crystal	case	method	length of the new C-C bond in the product [Å]	length of the new Cl-Si bond in the product [Å]
stepped (0001) surface of 4H-SiC (bilayer step height), all other surface sites capped by H	reaction CH3Cl(g) → CH3* + Cl* (dissociative adsorption; CH3 goes to the C atom and Cl to the Si atom) at an atom of a step's edge and a top atom bonded to it (bare C and bare Si), surface cell area 2.62 nm²	r2SCAN+rVV10	1.57	2.08